Simulation summary

| Formula | Symmetry | System | Method | Remark | Result |
|---|---|---|---|---|---|
| CrMo8W2 | No. 12 | - | PBEsol | without LO-TO splitting | top zone-centre optical mode 265 cm⁻¹ |
| CoRh4 | No. 87 | - | PBEsol | - | lowest optical-branch frequency at the BZ center (negative for an imaginary mode) 167.0 cm⁻¹ |
| ordered W0.75Mo0.25S1.25Te0.75 | No. 156 | Se dopant on a Te site (site 1 of 3), 1/9 substitution | HSE06 | doubtful: it includes the strain energy of another functional's geometry | energy of substitution -0.93 eV |
| ordered CdS0.25Se0.5Te0.25 | No. 28 | neutral S-on-Se antisite (site 1 of 2), pure-element reservoirs, 32-atom supercell | HSE06 | - | E_form 0.00 eV |